Simulation summary

Task: estimate the DFT (PBE) result for a 2D sheet of WSe$_2$ (+1% biaxial strain in its plane).
Answer: lowest optical phonon at the zone centre (negative if imaginary) 167.4 cm⁻¹